First-principles data

ZnTe (F-43m, no. 216); G0W0@r2SCAN; G₀W₀ onset energy for fast impact ionization by hot electrons: 6.42 eV; theoretical G0W0 quasiparticle gap used in the ionisation rate calculation: 2.48 eV; G0W0 onset of fast hole-initiated impact ionisation: 10.9 eV; G0W0 quasiparticle lifetime of electrons 15 eV above the conduction band minimum: 0.57 fs [expt.: band gap 2.2 eV (cubic, 298 K)]